r2SCAN shifted to the HSE06 gap predicts that K5TcO4Cl2 in Amm2 has a n∞ of 1.66, a clamped-ion dielectric permittivity ε(∞) of 2.76, an index of refraction at 589 nm of 1.70, a Δn (long-wavelength limit) of 0.040, a Δn at 589 nm of 0.058 and an Abbe number (νd) of 16. r2SCAN+rVV10 gives C13H10O3S4 in P-1 a mean atoms-in-molecules (AIM) basin volume for C of 9.4 Å3, a mean atoms-in-molecules (AIM) basin volume for H of 6.5 Å3, a mean atoms-in-molecules (AIM) basin volume for O of 17.7 Å3 and a mean atoms-in-molecules (AIM) basin volume for S of 24.5 Å3. r2SCAN+U gives SrNpO2(SeO3)2 in P-1 an avg. Bader charge (Sr) of 1.69 e, an avg. Bader charge (Np) of 2.93 e, an avg. Bader charge (Se) of 2.09 e and an avg. Bader charge (O) of -1.10 e. r2SCAN+rVV10 gives C12H13CdCl2N5 in P-1 a formation energy of -0.14 eV atom⁻¹.